formula, symmetry, system, functional, remark, result
bare Ta(110), -, "surface Ta atom (bonded to 10 Ta, and to Cl and Si of the adsorbate; 0.1 Å above the adsorbate-free surface's top heavy atom; Ta-Ta 2.82 to 3.39 Å, Ta-adsorbate Cl 2.64 Å, Ta-adsorbate Si 2.79 Å) beside reacted SiCl4 (split into ClSi (on Ta) and 3 × Cl (on Ta)), coverage 0.81 per nm²", RPBE ΔSCF on r2SCAN+rVV10 geometries, "its lab check passed, but had no case like this; other products may be lower", "Ta 4f7/2 binding energy (referenced to the Fermi level, calibrated to one measured line) 22.16 eV; Ta 4f7/2 binding energy shift relative to the substrate peak 0.59 eV"
amorphous ternary oxide containing indium and zinc in a mole ratio of 1 to 5, -, "O atom (bonded to 3 Zn; 2.91 Å from the defect) at interstitial H (charge -1; as H on metal; nearest metals Zn at 1.7 Å, Zn at 1.7 Å, Zn at 2.1 Å, Zn at 2.6 Å and In at 3.1 Å)", LAK on r2SCAN geometries, such values missed their lab check; a learned potential made the glass; usually not the lowest form at this charge, ¹⁷O C_Q 4.24 MHz
homogeneous gas-phase protolytic reaction between GeClF3 and HF producing GeF4 and HCl, -, -, r2SCAN-D4//ωB97X-D3(BJ), the same calculation in ωB97M-V missed its lab check on activation energies, "ΔH‡ (298 K, singlet path, vs. separated reactants) 68.4 kJ mol⁻¹"
GaN, -, "niobium on the gallium site, charge +1, spin 1/2, about C1 symmetry, nucleus: Ga with 4 N at 1.93 to 1.97 Å, 3.18 Å from the atom with the most spin", HSE06, -, ⁶⁹Ga nuclear quadrupole coupling eQV_zz/h 13.4 MHz; EFG asymmetry parameter η 0.75; Voronoi spin population of the atom 0.009 electrons; s-orbital spin population in the atom's PAW sphere 0.005 electrons; N_p↑ − N_p↓ in the atom's PAW sphere 0.005 electrons; atomic d spin population ρ_d (PAW sphere) 0.001 electrons
anatase-type TiO2 with Ti-site co-doping by 2 Ga and 1 W per 16 formula units, -, "relaxed to zero stress, lowest-energy configuration sampled", r2SCAN+rVV10, this method missed its lab check; these methods wrongly put other TiO2 phases below rutile, total-energy difference (this phase minus rutile) 37.9 meV per formula unit
amorphous Ga-Zn oxide (Ga:Zn = 1:2), -, "Zn atom (bonded to 4 O; 2.21 Å from the defect) at interstitial H (charge -1; as a hydroxyl; nearest metals Zn at 2.2 Å, Zn at 2.4 Å, Zn at 2.4 Å, Zn at 2.5 Å and Zn at 2.6 Å)", r²SCAN, "not checked against measurements; a learned potential made the glass; metals trap two of the electrons, and in HSE06 such forms are almost never as stable as charge +1; includes a lasting rearrangement of the glass; without the cell's charged background, about 0.2 eV higher per unit of positive charge; with the core hole its sign may differ", "initial-state Zn 1s core-level binding energy shift relative to the Zn average in the defect-free film 0.07 eV; Zn 1s binding energy shift in the initial-state approximation, relative to the same atom without the defect 0.06 eV"
subsurface hydrogen occupying an interstitial position in Al-terminated Al3Ti(110), -, "7 H adatoms per cell (10.0 nm⁻²), the most weakly bound one moved to its preferred site between 2.15 and 5 Å deep while the rest remain adsorbed", BEEF-vdW on rescaled rev-vdW-DF2 geometries, the same calculation in rev-vdW-DF2 missed its lab check on pure metals, energy relative to the H adatom 0.41 eV
anatase O2Ti, -, "nickel on the titanium site, charge -1, spin 1/2, about D2d symmetry, nucleus: Ni with 6 O at 1.85 to 1.99 Å, part of the defect and with the most spin", PBEsol on HSE06 geometries, "transition-metal guests' couplings missed their lab check; the orbital term is left out, and may be large", ⁶¹Ni anisotropic hyperfine interaction constant b (A_∥ = a + 2b) 67.8 MHz
Fe, Im-3m, "cleavage through a sheet of interstitial H in the (110) plane, 4.55 H per nm² or 1 per 4 primitive cells of the plane, neutral cell, cut between atomic planes 1.97 Å apart", PBEsol, -, "rigid-body separation energy E_sep at a crack opening of 2.2 Å 4.925 J/m2; ideal work of separation (rigid, fully separated) 5.305 J/m2"
the reaction RhH(PF3)4* → Rh(PF3)4* + H* on Rh(111) precovered with 5.7 NH per nm², -, 1.57 nm² cell, harmonic transition-state theory on r2SCAN+rVV10//rev-vdW-DF2, "the same calculation in rev-vdW-DF2 missed its lab check on clean surfaces' barriers; an adsorbed state may be short-lived; the slab's lower magnetic state isn't used; may be too fast, as any rise to the separated fragments isn't counted", log10 of the rate constant of the forward reaction in s⁻¹ at 200 °C 12.4; log10 of the rate constant of the forward reaction in s⁻¹ at 300 °C 12.5; log10 of the rate constant of the forward reaction in s⁻¹ at 400 °C 12.6
amorphous ternary oxide containing indium and gallium in a mole ratio of 3 to 1, -, "O atom (bonded to 4 In at 2.10 to 2.37 Å), pristine structure from quench run 5", r²SCAN, such values missed their lab check; a learned potential made the glass, ¹⁷O C_Q 2.62 MHz; EFG asymmetry parameter η 0.52
Si, -, "gold–manganese defect pair (Au_Si–Mn_i), total magnetization (μB): 4 for q = 0, 5 for q = -1", HSE06, "such barriers missed their lab check, and real ones can be far lower", "classical barrier for electron capture at charge state 0 (configuration-coordinate diagram) 0.18 eV; non-radiative electron-capture barrier by Marcus theory, starting from charge state 0 0.15 eV; hole capture barrier from Marcus theory (initial charge state -1) 1.44 eV"
adsorbate-free Al (111) facet, -, "C atom (bonded to H and 2 C; one of 2 alike) of intact adsorbed CoCp(CO)2, adsorbed at an areal density of 0.91/nm²", r2SCAN ΔSCF on r2SCAN+rVV10 geometries, "its lab check passed, but had no case like this; partly dissociated, with a bond stretched by over 18%", "C 1s binding energy (referenced to the Fermi level, calibrated to one measured line) 283.82 eV"
reaction Hf(CH3O)(MeCp)2* → Hf(MeCp)2* + CH3O* on Si-terminated HfSi(210) (axes b < c < a), -, -, r2SCAN+rVV10//rev-vdW-DF2, the same calculation in rev-vdW-DF2 missed its lab check, activation energy from the adsorbed reactant 1.36 eV
SiH2(NEt2)2 adsorbed on bare Pt(111), -, "molecular adsorption, coverage 0.60 nm⁻²", rev-vdW-DF2, "the same calculation in r2SCAN+rVV10 missed its lab check; at best metastable, as a reacted form is lower in r2SCAN+rVV10", "adsorption energy, negative when adsorption is favourable -1.35 eV"
amorphous indium gallium zinc oxide with an atomic ratio of In:Ga:Zn = 2:3:1, -, "O atom (bonded to 3 In; 3.32 Å from the defect) at interstitial H (charge -1; as H on metal; nearest metals In at 1.9 Å, In at 1.9 Å, In at 2.8 Å, Ga at 3.0 Å and Ga at 3.1 Å)", HSE06 on r2SCAN geometries, such values missed their lab check; a learned potential made the glass; usually not the lowest form at this charge; includes a lasting rearrangement of the glass, ¹⁷O C_Q 5.34 MHz